Calculated properties

We ran r²SCAN on r²SCAN+rVV10 geometries on the adsorbed product of the step O-GaEt2* + O3 → O-GaEt(CH2CH2-OOOH)* (earlier: GaEt3 binds at O-H and loses Et as C2H6) on OH-terminated β-Ga2O3(010) with 5.8 terminal and 5.8 bridging hydroxyls per nm² (adsorption density 0.73 nm⁻²) (remark: the product may have lower forms) and found that its vacuum level with the adsorbate relative to that of the adsorbate-free surface is -0.13 eV. We ran r²SCAN on r²SCAN+rVV10 geometries on reacted GaMe3 (split into C2H6Ga (on Si) and CH3 (on Si)) on clean Si(111) 2×2, adatom/rest-atom reconstructed (adsorption density 0.65 nm⁻²) (remark: the real surface's full reconstruction is left out; other products may be lower) and found that its vacuum level with the adsorbate relative to that of the adsorbate-free surface is -0.47 eV. When intact adsorbed AlMe2Cl on non-crystalline SiO2 carrying 4.1 fluorine atoms per nm² of surface (adsorption density 0.69 nm⁻²) is calculated with r²SCAN on r²SCAN+rVV10 geometries (remark: one small patch, and a learned potential made the glass; the surface is metastable, as it has a lower form; at best metastable, as a reacted form is lower), the vacuum level with the adsorbate relative to that of the adsorbate-free surface is 0.05 eV.